DFT results

With GGA-PBEsol, we obtain for Zr5NiPt2 intermetallic (P-4m2, #115) (remark: doubtful: the cell and its end members may not have kept one structure) a ΔH_mix relative to Zr5Pt3 (P-4m2) and Zr5Ni3 (P-4m2) of -14.75 meV atom⁻¹.
Calculations on Sc3Pt2Ag3 (P-62m) with AM05 yield a N(E) within ~0.4 eV of EF of 0.597 states/eV per atom.
Calculations on a (001)-oriented surface of zirconium pyrophosphate (ZrP2O7) (Pnnm, #58) (10.9 Å film) with HSE yield a calculated lowest direct bandgap of 4.463 eV.
With HSE, we obtain for Ba2CuSi2O7 (P-421m, #113) a calculated energy band gap of 3.55 eV.
Calculations on a (100)-oriented surface of CaMgGe (calcium magnesium germanide) (Pnma, #62) (18.5 Å film) with GGA-PBEsol yield a surface energy per unit area of 0.91 J/m².
Calculations on Ta_Mn in manganese distannide (MnSn2) (I4/mcm, #140) (1 in 8) with r²SCAN yield a N(E) within ~0.4 eV of EF of 0.606 states/eV per atom, a spin polarization near the Fermi level of -25.40 %, a M_tot per cell of 21.93 μB and a largest local spin magnetic moment μ_spin of 3.702 μB.
With SOGGA, we obtain for a freestanding sheet of HfPt3Se8 (hafnium platinum selenide) an electron affinity (EA) of 4.53 eV.
With HSE, we obtain for Pd_B in wurtzite boron phosphide (1 in 36) (remark: doubtful: it includes the strain energy of another functional's geometry) an energy of substitution of 3.81 eV.
Calculations on Y2Ni8SiGe (Immm, #71) with GGA-PBEsol yield a N(E) within ~0.4 eV of EF of 0.647 states/eV per atom and a ΔH_mix relative to YNi4Si (Cmmm) and YNi4Ge (Cmmm) of -0.068 meV atom⁻¹.
Calculations on a (001)-oriented surface of InGa2AlS6 (indium gallium aluminum sulfide) (C2/c, #15) (9.3 Å film) with DFT-LDA (remark: doubtful: it includes the strain energy of another functional's geometry) yield a surface energy per unit area of 0.59 J/m².
With r²SCAN+D3(BJ), we obtain for Ga_Mg in geikielite (magnesium titanate) (R-3, #148) (1 in 8) a M_tot per cell of 1 μB and a largest local spin magnetic moment μ_spin of 0.110 μB.
With TM, we obtain for a (101)-oriented surface of CaMnSb2 (calcium manganese antimonide) (P4/nmm, #129) (4.0 Å film) (remark: not the ground state) a N(E) within ~0.2 eV of EF of 0.382 states/eV per atom and a largest local spin magnetic moment μ_spin of 3.417 μB.
Calculations on a (110) film of NbWMo (about 8 Å thick ({10-10} on the underlying hexagonal axes), with Co for the outermost W) with GGA-PBEsol yield an electron work function of 3.84 eV.
With GGA-PBEsol, we obtain for Fe4PdNi5 intermetallic (Pmmm, #47) a magnetic moment per atom of 1.42 μB per atom.
Calculations on Y3ScIn2N6 (yttrium scandium indium nitride) (Pmmm, #47) with GGA-PBEsol yield a formation energy from the elements of -1.21 eV/atom.
With r²SCAN, we obtain for the LaPd2SbP (100) surface (P4/nmm, #129) (4.5 Å film) an electron work function of 4.37 eV.